Task: estimate the ωB97M-V/SMD//B3LYP-D4 result for Ge–Si bond oxidation by aqueous H2O2/HCl in the GeH(SiH3)2-SiH3 cluster model of SiGe (one-step oxidation mechanism, with 3 additional explicit waters, etchant as a preformed complex at 1 M) (remark: this method missed its lab check; ωB97M-V's barriers for Ge and SiGe are far above those from measured etch rates).
Answer: gas-phase electronic contribution to ΔG‡ at 25 °C 120.3 kJ mol⁻¹, continuum solvation component of the Gibbs free energy barrier at 25 °C -33.1 kJ mol⁻¹, zero-point correction to the Gibbs free energy barrier at 25 °C -1.5 kJ mol⁻¹, thermal enthalpy contribution to the Gibbs free energy of activation at 25 °C -0.6 kJ mol⁻¹ and −TΔS‡ at 25 °C 54.1 kJ mol⁻¹

Q: What does ωB97M-V/SMD//B3LYP-D4 give for the aqueous cleavage of the Si-Ge bond of Si(GeH3)3-GeH3 (a cluster model of SiGe) by HF2⁻ with NH4⁺ (3 further explicit waters, etchant at 1 mol/L, its parts already together, direct path with no adduct) (remark: this method missed its lab check; ωB97M-V's barriers for Ge and SiGe are far above those from measured etch rates)?
A: The gas-phase electronic contribution to ΔG‡ at 25 °C is 80.4 kJ mol⁻¹, the continuum solvation component of the Gibbs free energy barrier at 25 °C is -26.6 kJ mol⁻¹, the zero-point correction to the Gibbs free energy barrier at 25 °C is 0.0 kJ mol⁻¹, the thermal enthalpy contribution to the Gibbs free energy of activation at 25 °C is 0.7 kJ mol⁻¹ and the −TΔS‡ at 25 °C is 54.4 kJ mol⁻¹.

Q: What does ωB97M-V/SMD//B3LYP-D4 give for the cleavage of the Si–N bond in the silicon nitride model cluster Si(OH)2F-NHSiH3 by aqueous HF2⁻ in the presence of NH4⁺ (3 additional explicit water molecules, 1 M preassociated etchant, associative pathway) (remark: this method missed its lab check; ωB97M-V's Si-N barriers are far below those from measured etch rates)?
A: The gas-phase electronic contribution to ΔG‡ at 25 °C is -16.4 kJ mol⁻¹, the continuum solvation component of the Gibbs free energy barrier at 25 °C is -19.0 kJ mol⁻¹, the zero-point correction to the Gibbs free energy barrier at 25 °C is 17.7 kJ mol⁻¹, the thermal enthalpy contribution to the Gibbs free energy of activation at 25 °C is -5.6 kJ mol⁻¹ and the −TΔS‡ at 25 °C is 65.6 kJ mol⁻¹.

Task: estimate the ωB97M-V/SMD//B3LYP-D4 result for the aqueous oxidation of the Si-Si bond of SiF3-SiF3 (a cluster model of silicon) by HO2⁻ (3 further explicit waters, etchant at 1 mol/L, multistep oxidation) (remark: this method missed its lab check).
Answer: gas-phase electronic contribution to ΔG‡ at 25 °C 62.5 kJ mol⁻¹, continuum solvation component of the Gibbs free energy barrier at 25 °C -32.3 kJ mol⁻¹, zero-point correction to the Gibbs free energy barrier at 25 °C -2.8 kJ mol⁻¹, thermal enthalpy contribution to the Gibbs free energy of activation at 25 °C -3.0 kJ mol⁻¹ and −TΔS‡ at 25 °C 7.9 kJ mol⁻¹

Q: What does ωB97M-V/SMD//B3LYP-D4 give for Si–Ge bond oxidation by aqueous H2O2/NH3 in the SiH(GeH3)(OH)-GeH3 cluster model of SiGe (microsolvated by 3 additional waters, 1 M etchant with its components preassociated, oxidation via a stepwise route) (remark: this method missed its lab check; ωB97M-V's barriers for Ge and SiGe are far above those from measured etch rates)?
A: The gas-phase electronic contribution to ΔG‡ at 25 °C is -19.7 kJ mol⁻¹, the continuum solvation component of the Gibbs free energy barrier at 25 °C is 0.0 kJ mol⁻¹, the zero-point correction to the Gibbs free energy barrier at 25 °C is 7.9 kJ mol⁻¹, the thermal enthalpy contribution to the Gibbs free energy of activation at 25 °C is -1.4 kJ mol⁻¹ and the −TΔS‡ at 25 °C is 60.3 kJ mol⁻¹.

Q: What does ωB97M-V/SMD//B3LYP-D4 give for Al–N bond cleavage in Al(OH)F(H2O)-NHAl(OH)2(H2O) (a cluster model of AlN) by F⁻ in aqueous solution (extra explicit waters: 3, etchant: 1 M, path: new group binds to the metal first) (remark: this method missed its lab check; the metal has fewer neighbors than in many solids, so may react far more easily than its film; the metal may hold too few waters; ωB97M-V's barriers on metals are below measured ones; forms with a further bridge, which can be much lower, were left out)?
A: The gas-phase electronic contribution to ΔG‡ at 25 °C is 35.6 kJ mol⁻¹, the continuum solvation component of the Gibbs free energy barrier at 25 °C is 19.6 kJ mol⁻¹, the zero-point correction to the Gibbs free energy barrier at 25 °C is -8.1 kJ mol⁻¹, the thermal enthalpy contribution to the Gibbs free energy of activation at 25 °C is -0.5 kJ mol⁻¹ and the −TΔS‡ at 25 °C is 0.3 kJ mol⁻¹.

Task: estimate the ωB97M-V/SMD//B3LYP-D4 result for the aqueous cleavage of the Si-Si bond of Si(OSiH3)2(SiH3)-SiH3 (a cluster model of silicon under its native oxide) by F⁻ (3 added explicit waters, c(etchant) = 1 mol/L, along the associative path) (remark: this method missed its lab check; B3LYP-D4 and ωB97M-V disagree, so the saddle may be misplaced).
Answer: gas-phase electronic contribution to ΔG‡ at 25 °C -97.8 kJ mol⁻¹, continuum solvation component of the Gibbs free energy barrier at 25 °C 76.8 kJ mol⁻¹, zero-point correction to the Gibbs free energy barrier at 25 °C 10.5 kJ mol⁻¹, thermal enthalpy contribution to the Gibbs free energy of activation at 25 °C -5.1 kJ mol⁻¹ and −TΔS‡ at 25 °C 70.5 kJ mol⁻¹

Q: What does ωB97M-V/SMD//B3LYP-D4 give for the aqueous oxidation of the Ge-Ge bond of Ge(OGeH3)3-GeH3 (a cluster model of germanium under its native oxide) by HO2⁻ (3 further explicit waters, etchant at 1 mol/L, multistep oxidation) (remark: this method missed its lab check; probably too high, as this functional overestimates saddles with a long O-O bond; ωB97M-V's barriers for Ge and SiGe are far above those from measured etch rates)?
A: The gas-phase electronic contribution to ΔG‡ at 25 °C is -79.8 kJ mol⁻¹, the continuum solvation component of the Gibbs free energy barrier at 25 °C is 84.6 kJ mol⁻¹, the zero-point correction to the Gibbs free energy barrier at 25 °C is 9.9 kJ mol⁻¹, the thermal enthalpy contribution to the Gibbs free energy of activation at 25 °C is -2.6 kJ mol⁻¹ and the −TΔS‡ at 25 °C is 64.3 kJ mol⁻¹.

Task: estimate the ωB97M-V/SMD//B3LYP-D4 result for the reaction of the OH⁻ anion with Si(OSiH3)F2–OSiH3 (model compound for SiO2) that cleaves the Si–O linkage in water (4 added explicit waters, c(etchant) = 1 mol/L, along the associative path) (remark: this method missed its lab check).
Answer: gas-phase electronic contribution to ΔG‡ at 25 °C 46.1 kJ mol⁻¹, continuum solvation component of the Gibbs free energy barrier at 25 °C 26.2 kJ mol⁻¹, zero-point correction to the Gibbs free energy barrier at 25 °C -5.8 kJ mol⁻¹, thermal enthalpy contribution to the Gibbs free energy of activation at 25 °C -1.9 kJ mol⁻¹ and −TΔS‡ at 25 °C 3.0 kJ mol⁻¹

Q: What does ωB97M-V/SMD//B3LYP-D4 give for the reaction of the OH⁻ anion with Al(OH)2(H2O)–AsH2 (model compound for AlAs) that cleaves the Al–As linkage in water (reactants plus 3 explicit H2O, etchant conc. 1 M, hydrolysis route) (remark: this method missed its lab check; the metal has fewer neighbors than in many solids, so may react far more easily than its film; the metal may hold too few waters; ωB97M-V's barriers on metals are below measured ones)?
A: The gas-phase electronic contribution to ΔG‡ at 25 °C is 58.0 kJ mol⁻¹, the continuum solvation component of the Gibbs free energy barrier at 25 °C is -29.4 kJ mol⁻¹, the zero-point correction to the Gibbs free energy barrier at 25 °C is -6.3 kJ mol⁻¹, the thermal enthalpy contribution to the Gibbs free energy of activation at 25 °C is -1.0 kJ mol⁻¹ and the −TΔS‡ at 25 °C is 0.3 kJ mol⁻¹.

Q: What does ωB97M-V/SMD//B3LYP-D4 give for GeH2(SiH3)–SiH3 + H2O (aqueous Ge–Si cleavage, SiGe cluster model) (model with 4 extra explicit waters, reacting directly in pure water without forming an adduct) (remark: this method missed its lab check; a structure keeps a stray imaginary mode; ωB97M-V's barriers for Ge and SiGe are far above those from measured etch rates)?
A: The gas-phase electronic contribution to ΔG‡ at 25 °C is 248.4 kJ mol⁻¹, the continuum solvation component of the Gibbs free energy barrier at 25 °C is -89.5 kJ mol⁻¹, the zero-point correction to the Gibbs free energy barrier at 25 °C is -4.8 kJ mol⁻¹, the thermal enthalpy contribution to the Gibbs free energy of activation at 25 °C is 3.9 kJ mol⁻¹ and the −TΔS‡ at 25 °C is 38.9 kJ mol⁻¹.

Q: What does ωB97M-V/SMD//B3LYP-D4 give for the aqueous cleavage of the Ga-O bond of Ga(OH)2(H2O)-OZn(OH)(H2O)2 (a cluster model of an oxide of In, Ga, Zn or Sn, such as IGZO or ITO) by acid hydrolysis with H3O⁺ (3 further explicit waters, etchant at 1 mol/L, hydrolysis) (remark: this method missed its lab check; the metal has fewer neighbors than in many solids, so may react far more easily than its film; the metal may hold too few waters; ωB97M-V's barriers on metals are below measured ones; forms with a further bridge, which can be much lower, were left out)?
A: The gas-phase electronic contribution to ΔG‡ at 25 °C is 40.8 kJ mol⁻¹, the continuum solvation component of the Gibbs free energy barrier at 25 °C is 27.4 kJ mol⁻¹, the zero-point correction to the Gibbs free energy barrier at 25 °C is -3.9 kJ mol⁻¹, the thermal enthalpy contribution to the Gibbs free energy of activation at 25 °C is -2.0 kJ mol⁻¹ and the −TΔS‡ at 25 °C is 4.2 kJ mol⁻¹.

Task: estimate the ωB97M-V/SMD//B3LYP-D4 result for rupture of the Si-O bond in Si(OH)3-OC2H5, a deposited SiO2 cluster model, by OH⁻ (aq) (3 added explicit waters, c(etchant) = 1 mol/L, along the associative path) (remark: this method missed its lab check).
Answer: gas-phase electronic contribution to ΔG‡ at 25 °C 45.4 kJ mol⁻¹, continuum solvation component of the Gibbs free energy barrier at 25 °C 6.2 kJ mol⁻¹, zero-point correction to the Gibbs free energy barrier at 25 °C -5.4 kJ mol⁻¹, thermal enthalpy contribution to the Gibbs free energy of activation at 25 °C -1.8 kJ mol⁻¹ and −TΔS‡ at 25 °C 3.9 kJ mol⁻¹

Q: What does ωB97M-V/SMD//B3LYP-D4 give for Si–Si bond rupture on H₂O attack in aqueous medium (silicon represented by the cluster Si(OH)3–SiH(SiH3)2) (+3 explicit H2O, pure H2O, associative) (remark: this method missed its lab check)?
A: The gas-phase electronic contribution to ΔG‡ at 25 °C is 26.6 kJ mol⁻¹, the continuum solvation component of the Gibbs free energy barrier at 25 °C is -1.1 kJ mol⁻¹, the zero-point correction to the Gibbs free energy barrier at 25 °C is 10.7 kJ mol⁻¹, the thermal enthalpy contribution to the Gibbs free energy of activation at 25 °C is -5.1 kJ mol⁻¹ and the −TΔS‡ at 25 °C is 54.5 kJ mol⁻¹.